Calculated properties

| Compound | System | Theory | Remark | Result |
|---|---|---|---|---|
| a-GaZnO (Ga:Zn = 2:1) | Ga atom (with a share of the trapped electrons; neighbours O at 1.84, 1.91 and 1.95 Å; nearest metal Ga at 2.52 Å; 1.59 Å from the defect) at an O vacancy (charge 0; the missing O was bonded to 2 Ga and 1 Zn; nearest metals Ga at 1.5 Å, Ga at 1.6 Å, Zn at 2.4 Å, Zn at 3.1 Å and Ga at 3.2 Å) | r2SCAN ΔSCF | not checked against measurements; a learned potential made the glass | XPS chemical shift ΔEb of the Ga 2p level relative to its mean in the defect-free film -0.53 eV |
| suspended 6-cation-layer-thick TiO2 membrane cut parallel to the (101) plane of anatase (I41/amd) | bare 2×1 supercell of 39 Å² with 1 Zr substituting for Ti, dopants in cation layer 2 from the surface | PBEsol on r2SCAN+rVV10 geometries | not checked against measurements | solution energy (taking up monoclinic ZrO2 and giving off rutile TiO2) 0.538 eV per Zr; change in vacuum-level discontinuity on dopant incorporation (surface near the dopants minus remote surface) 0.08 eV |
| the reaction SiH3N(CH3)2* → SiH2N(CH3)2* + H* on Ni/Si-terminated NiSi(111) precovered with 1.9 acac per nm² | 1.54 nm² cell, acac: acetylacetonate | RPBE//rev-vdW-DF2 | the saddle has no imaginary mode on a rigid slab; it binds differently on the clean surface; the clean surface's cell may differ in width; the clean surface's value is doubtful | ΔEa,app (covered − clean), with gas-phase reference states 0.94 eV |
| reaction dmap* → CH3N(CH3)CH2C(CH3)O* + H* on Ni-terminated δ-Ni2Si(100) (axes b < a < c) precovered with 15.3 Si per nm² | 1.05 nm² cell, dmap: 1-dimethylamino-2-propoxide | r2SCAN+rVV10//rev-vdW-DF2 | the same calculation in rev-vdW-DF2 missed its lab check on clean surfaces' barriers; a structure isn't fully relaxed | forward barrier Ea,fwd, referenced to the adsorbed reactant 1.93 eV; ΔEa,app (covered − clean), with gas-phase reference states 0.94 eV |
| α-Al2O3 | Co_Al defect, total magnetic moment 0 μB for q = 0 and 1 μB for q = -1, metastable configuration at q = -1 | r2SCAN + one-dimensional multiphonon theory with HSE06 coupling | a lower electronic state was found; other routes probably dominate; such values missed their lab check badly, and real capture can be far faster | hole capture cross section by direct multiphonon emission at 300 K for the defect in charge state -1 2.5e-23 cm² |
| wurtzite OZn | Sn_Zn-Mg_Zn associate, charge +1, spin 1/2, about Cs symmetry, nucleus: O with 1 Sn at 2.03 Å and 3 Zn at 2.04 Å, 2.03 Å from the atom with the most spin | HSE06 | probably depends on the cell's size | ¹⁷O isotropic hyperfine coupling constant -151 MHz; ¹⁷O anisotropic hfi parameter (A∥ − a)/2 -10.4 MHz; ¹⁷O NQCC -2.58 MHz; EFG asymmetry parameter η 0.02; ∫(ρ↑ − ρ↓) dV over the atom's Voronoi cell 0.084 electrons; s-projected spin magnetization within the atom's PAW sphere 0.016 electrons |
| amorphous Ga-Zn oxide (Ga:Zn = 5:1) | H atom (neighbours Ga at 1.61 Å (which has 4 O); nearest O at 2.50 and 2.56 Å) at an O vacancy with one H 2.1 Å away (charge -1; as H on metal; the missing O was bonded to 3 Ga; the metals nearest to the vacant site are Ga at 1.5 Å, Ga at 1.6 Å, Ga at 2.1 Å, Ga at 3.2 Å and Zn at 3.3 Å) | HSE06 on r2SCAN geometries | such values missed their lab check, which had only other elements; a learned potential made the glass; metals trap two of the electrons | ²H quadrupolar coupling constant (C_Q) 0.061 MHz; EFG asymmetry parameter η 0.25 |
| hexagonal GaN | Vac_Ga-Fe_Ga associate, total spin moment of 5 μB in the -1 charge state and 6 μB in the -2 charge state | DD-r2SCAN + one-dimensional multiphonon theory with HSE06 coupling | may be a broken-symmetry spin state; the spin is unsure; the carrier's state changes on the way, so the curve is extrapolated; from an extrapolated curve; such values missed their lab check badly, and real capture can be far faster | direct NMP electron capture cross section, 300 K, charge state -1 6.1e-23 cm² |
| amorphous oxide with a metal composition of In:Ga:Zn = 3:2:1 | O atom (bonded to 2 In and 1 Ga at 1.82 to 2.10 Å), non-defective cell, melt-quench realization 7 | r2SCAN with semicore states | such values missed their lab check; a learned potential made the glass | ¹⁷O quadrupolar coupling constant C_Q 5.06 MHz |
| c-Si | S_Si-C_Si associate, most stable geometry for each charge state | r2SCAN | - | lowest principal value of the force dipole tensor at defect charge q = 0 (positive when it dilates the crystal) -18.5 eV; second-largest principal component of the elastic dipole tensor for charge state 0 (positive if the defect expands the lattice) -18.5 eV; elastic dipole tensor, max. principal value (q = 0, > 0 for expansion) 3.4 eV |
| gaseous Ti(NCO)(OMe)3 | name: (isocyanato)trimethoxotitanium | G0W0@ωB97X-D3(BJ)//ωB97X-D3(BJ) | not checked against measurements | binding energy of occupied level 13 counted down from the HOMO, degenerate levels counted once 27.7 eV; binding energy of occupied level 14 counted down from the HOMO, degenerate levels counted once 30.5 eV; binding energy of occupied level 15 counted down from the HOMO, degenerate levels counted once 32.9 eV |
| a-InZnO (In:Zn = 1:5) | O atom (bonded to 4 Zn; 3.35 Å from the defect) at an O vacancy (charge 0; the missing O was bonded to 1 In and 3 Zn; nearest metals Zn at 1.7 Å, Zn at 1.9 Å, Zn at 2.0 Å, In at 2.6 Å and Zn at 3.1 Å) | LAK on r2SCAN geometries | such values missed their lab check; a learned potential made the glass; it may ionize in a larger cell | ¹⁷O quadrupolar coupling constant C_Q -2.25 MHz |